DFT results

According to r²SCAN + spin-orbit coupling, C₃H₆F₃O₃SSe₂ (P1̄, #2) has a valence spin splitting of 0.00 meV, a valence spin splitting coefficient α of 0.00 eV Å, a conduction spin splitting of 0.00 meV and a conduction spin splitting coefficient α of 0.00 eV Å.